SnZnO2 in P4mm, No. 99
functional: DFT (LDA)
computed band gap: 0.00 eV

CsCl-type rubidium bromide in Pm-3m, No. 221
functional: DFT-PBE
computed band gap: 3.92 eV
measured: RbBr (rocksalt, Fm-3m): band gap 7.4 eV